Simulation summary

tetragonal Cu₂GaAlS₄ (space group I4̄2m); r²SCAN; 3d-projected electron count per Cu site in the occupied bands 9.8; Cu 3d-band center vs. VBM (occupied states) -1.83 eV; 4s-projected electron count per Ga site in the occupied bands 1.0; Ga 4s-band center vs. VBM (occupied states) -8.66 eV; 4p-projected electron count per Ga site in the occupied bands 1.7; 3p-projected electron count per Al site in the occupied bands 1.6
tetragonal ThCd₂Sn (space group P4/mmm); r²SCAN; 5s-projected electron count per Sn site in the occupied bands 1.5; Sn 5s-band center vs. EF (occupied states) -7.23 eV; 5p-projected electron count per Sn site in the occupied bands 3.0; Sn 5p-band center vs. EF (occupied states) -2.43 eV
monoclinic Tl₂Sn₂Se₃ (space group C2/m); r2SCAN+rVV10; 4p-projected electron count per Se site in the occupied bands 4.5; Se 4p-band center vs. EF (occupied states) -3.22 eV
trigonal Nb₃WFe₈ (space group P3m1); r²SCAN; 4d-projected electron count per Nb site in the occupied bands 4.4; Nb 4d-band center vs. EF (occupied states) -2.39 eV; 5d-projected electron count per W site in the occupied bands 5.1; W 5d-band center vs. EF (occupied states) -2.21 eV; 3d-projected electron count per Fe site in the occupied bands 6.7; Fe 3d-band center vs. EF (occupied states) -2.69 eV